First-principles data

HSE06 on r2SCAN+rVV10 geometries run on layered hexagonal ZnO doped with 4.17 cat% Sr, held flat, stress-free, one quasi-random Zn46Sr2O48 cell (remark: not checked against measurements) finished: VBM position with the wurtzite VBM as zero, anion-aligned = -0.09 eV, conduction band edge position relative to the wurtzite conduction band edge, aligned at the anions = 0.03 eV
HSE06 on r2SCAN+rVV10 geometries run on Sc-doped rocksalt AlN with 41.7% of the cation sites substituted, stress-free, one quasi-random Al28Sc20N48 cell (remark: not checked against measurements) finished: VBM position with the wurtzite VBM as zero, anion-aligned = 1.10 eV, conduction band edge position relative to the wurtzite conduction band edge, aligned at the anions = -0.87 eV
HSE06 on r2SCAN+rVV10 geometries run on zincblende AlN containing substitutional Ca (4.17 at.%, cation basis) and O (4.17 at.%, anion basis), stress-free, one quasi-random Al46Ca2N46O2 cell (remark: not checked against measurements) finished: VBM position with the wurtzite VBM as zero, anion-aligned = 0.16 eV, conduction band edge position relative to the wurtzite conduction band edge, aligned at the anions = -0.95 eV
HSE06 on r2SCAN+rVV10 geometries run on halite-structured AlN with a cation-site Mg occupancy of 8.33% and an anion-site O occupancy of 8.33%, stress-free, one quasi-random Al44Mg4N44O4 cell (remark: not checked against measurements) finished: VBM position with the wurtzite VBM as zero, anion-aligned = 0.68 eV, conduction band edge position relative to the wurtzite conduction band edge, aligned at the anions = 1.52 eV
HSE06 on r2SCAN+rVV10 geometries run on rock salt Al0.75Sc0.25N with La on 2.08% of the cation sites, stress-free, one quasi-random Al35Sc12LaN48 cell (remark: not checked against measurements) finished: VBM position with the wurtzite VBM as zero, anion-aligned = 1.26 eV, conduction band edge position relative to the wurtzite conduction band edge, aligned at the anions = -0.69 eV
HSE06 on r2SCAN+rVV10 geometries run on Er-doped rocksalt AlN with 8.33% of the cation sites substituted, stress-free, one quasi-random Al44Er4N48 cell (remark: not checked against measurements; 4f levels left out) finished: VBM position with the wurtzite VBM as zero, anion-aligned = 0.79 eV, conduction band edge position relative to the wurtzite conduction band edge, aligned at the anions = -0.08 eV
HSE06 on r2SCAN+rVV10 geometries run on La-doped rocksalt Al0.75Sc0.25N with 8.33% of the cation sites substituted, stress-free, one quasi-random Al32Sc12La4N48 cell (remark: not checked against measurements) finished: VBM position with the wurtzite VBM as zero, anion-aligned = 0.47 eV, conduction band edge position relative to the wurtzite conduction band edge, aligned at the anions = -0.90 eV
HSE06 on r2SCAN+rVV10 geometries run on zinc-blende-type GaN alloyed with Sc at a cation fraction of 25%, stress-free, one quasi-random Ga36Sc12N48 cell (remark: not checked against measurements) finished: VBM position with the wurtzite VBM as zero, anion-aligned = -0.07 eV, conduction band edge position relative to the wurtzite conduction band edge, aligned at the anions = 0.03 eV
HSE06 on r2SCAN+rVV10 geometries run on layered hexagonal ZnO doped with 8.33 cat% Be, held flat, stress-free, one quasi-random Zn44Be4O48 cell (remark: not checked against measurements) finished: VBM position with the wurtzite VBM as zero, anion-aligned = -0.07 eV, conduction band edge position relative to the wurtzite conduction band edge, aligned at the anions = 0.03 eV
HSE06 on r2SCAN+rVV10 geometries run on rs-ZnO with 25 cation% Li and 25 cation% Sc, stress-free, one quasi-random Zn24Li12Sc12O48 cell (remark: not checked against measurements) finished: VBM position with the wurtzite VBM as zero, anion-aligned = -0.58 eV, conduction band edge position relative to the wurtzite conduction band edge, aligned at the anions = 0.73 eV
HSE06 on r2SCAN+rVV10 geometries run on zinc blende GaN with Mg on 16.7% of the cation sites and Si on 16.7% of the cation sites, stress-free, one quasi-random Ga32Mg8Si8N48 cell (remark: not checked against measurements) finished: VBM position with the wurtzite VBM as zero, anion-aligned = -0.36 eV, conduction band edge position relative to the wurtzite conduction band edge, aligned at the anions = -0.10 eV
HSE06 on r2SCAN+rVV10 geometries run on Y-doped rocksalt AlN with 41.7% of the cation sites substituted, stress-free, one quasi-random Al28Y20N48 cell (remark: not checked against measurements) finished: VBM position with the wurtzite VBM as zero, anion-aligned = 0.58 eV, conduction band edge position relative to the wurtzite conduction band edge, aligned at the anions = -0.45 eV
HSE06 on r2SCAN+rVV10 geometries run on zinc blende Zn0.67Mg0.33O doped with Ge on 2.08% of cation sites, charge-compensated by cation vacancies on 2.08% of cation sites, stress-free, one quasi-random Zn30Mg16GeO48 cell (remark: not checked against measurements) finished: VBM position with the wurtzite VBM as zero, anion-aligned = 0.04 eV, conduction band edge position relative to the wurtzite conduction band edge, aligned at the anions = -0.14 eV
HSE06 on r2SCAN+rVV10 geometries run on rocksalt-structured Al0.67Sc0.33N with substitutional Hf (12.5% of cation sites) and charge-compensating cation vacancies (4.17% of cation sites), stress-free, one quasi-random Al24Sc16Hf6N48 cell (remark: not checked against measurements) finished: VBM position with the wurtzite VBM as zero, anion-aligned = 0.48 eV, conduction band edge position relative to the wurtzite conduction band edge, aligned at the anions = -1.53 eV
HSE06 on r2SCAN+rVV10 geometries run on layered hexagonal (held flat) GaN with Ca on 25% of the cation sites and Zr on 25% of the cation sites, stress-free, one quasi-random Ga24Ca12Zr12N48 cell (remark: not checked against measurements) finished: VBM position with the wurtzite VBM as zero, anion-aligned = 0.20 eV, conduction band edge position relative to the wurtzite conduction band edge, aligned at the anions = -0.18 eV
HSE06 on r2SCAN+rVV10 geometries run on rs-GaN with 8.33 cation% Ca and 8.33 cation% Zr, stress-free, one quasi-random Ga40Ca4Zr4N48 cell (remark: not checked against measurements) finished: VBM position with the wurtzite VBM as zero, anion-aligned = 0.11 eV, conduction band edge position relative to the wurtzite conduction band edge, aligned at the anions = 0.09 eV
HSE06 on r2SCAN+rVV10 geometries run on GaN with dual cation substitution by Zn (16.7%) and Ti (16.7%) in the layered-hexagonal (h-BN-type) phase, layers held planar, stress-free, one quasi-random Ga32Zn8Ti8N48 cell (remark: not checked against measurements) finished: VBM position with the wurtzite VBM as zero, anion-aligned = 0.31 eV, conduction band edge position relative to the wurtzite conduction band edge, aligned at the anions = -0.23 eV
HSE06 on r2SCAN+rVV10 geometries run on zinc-blende-type GaN alloyed with Y at a cation fraction of 33.3%, stress-free, one quasi-random Ga32Y16N48 cell (remark: not checked against measurements) finished: VBM position with the wurtzite VBM as zero, anion-aligned = -0.01 eV, conduction band edge position relative to the wurtzite conduction band edge, aligned at the anions = -0.06 eV
HSE06 on r2SCAN+rVV10 geometries run on zincblende AlN containing substitutional Be (2.08 at.%, cation basis) and O (2.08 at.%, anion basis), stress-free, one quasi-random Al47BeN47O cell (remark: not checked against measurements) finished: VBM position with the wurtzite VBM as zero, anion-aligned = -0.17 eV, conduction band edge position relative to the wurtzite conduction band edge, aligned at the anions = -1.31 eV
HSE06 on r2SCAN+rVV10 geometries run on zinc blende Al0.75Sc0.25N with Ti on 18.8% of the cation sites and compensating vacancies on 6.25% of the cation sites, stress-free, one quasi-random Al24Sc12Ti9N48 cell (remark: not checked against measurements) finished: VBM position with the wurtzite VBM as zero, anion-aligned = -0.16 eV, conduction band edge position relative to the wurtzite conduction band edge, aligned at the anions = -0.53 eV
HSE06 on r2SCAN+rVV10 geometries run on rock salt Al0.67Sc0.33N with Ca on 2.08% of the cation sites and O on 2.08% of the anion sites, stress-free, one quasi-random Al31Sc16CaN47O cell (remark: not checked against measurements) finished: VBM position with the wurtzite VBM as zero, anion-aligned = 1.05 eV, conduction band edge position relative to the wurtzite conduction band edge, aligned at the anions = -1.01 eV
HSE06 on r2SCAN+rVV10 geometries run on zinc blende Al0.75Sc0.25N with Gd on 4.17% of the cation sites, stress-free, one quasi-random Al34Sc12Gd2N48 cell (remark: not checked against measurements; 4f levels left out) finished: VBM position with the wurtzite VBM as zero, anion-aligned = -0.02 eV, conduction band edge position relative to the wurtzite conduction band edge, aligned at the anions = -0.75 eV
HSE06 on r2SCAN+rVV10 geometries run on layered hexagonal (held flat) AlN with Y on 8.33% of the cation sites, stress-free, one quasi-random Al44Y4N48 cell (remark: not checked against measurements) finished: VBM position with the wurtzite VBM as zero, anion-aligned = 1.03 eV, conduction band edge position relative to the wurtzite conduction band edge, aligned at the anions = 0.16 eV
HSE06 on r2SCAN+rVV10 geometries run on rock salt Al0.67Sc0.33N with Lu on 12.5% of the cation sites, stress-free, one quasi-random Al26Sc16Lu6N48 cell (remark: not checked against measurements) finished: VBM position with the wurtzite VBM as zero, anion-aligned = 1.18 eV, conduction band edge position relative to the wurtzite conduction band edge, aligned at the anions = -1.28 eV